First-principles data

Task: estimate the r²SCAN+rVV10 result for a sheet of WSeTe (+2.4% biaxial strain in its plane).
Answer: VBM depth below vacuum 5.1 eV

Task: estimate the PBE result for an atomically thin sheet of Bi1 S3 Sb1 (lattice fixed to that of BiSbSe3) (remark: doubtful).
Answer: VBM depth below vacuum 6.3 eV

Task: estimate the PBE result for an atomically thin sheet of diantimony trisulfide (uniaxial Δa/a0 = -0.8%, with a the shortest lattice vector).
Answer: VBM depth below vacuum 5.9 eV

Task: estimate the r²SCAN result for an atomically thin sheet of tin(II) oxide.
Answer: VBM depth below vacuum 5.7 eV

Q: What does PBEsol give for an atomically thin sheet of Mo1 S1 Se1 (strained +2.4% along both in-plane axes)?
A: The VBM depth below vacuum is 5.6 eV.

Task: estimate the PBEsol result for an atomically thin sheet of gallium monosulfide.
Answer: VBM depth below vacuum 6.2 eV

Task: estimate the PBE result for an atomically thin sheet of O8 Sn3 V2.
Answer: VBM depth below vacuum 5.6 eV

Task: estimate the HSE06 result for an atomically thin sheet of copper tungsten sulfide (uniaxial strain of +4% in the sheet plane, transverse to the shortest primitive vector).
Answer: VBM depth below vacuum 6.5 eV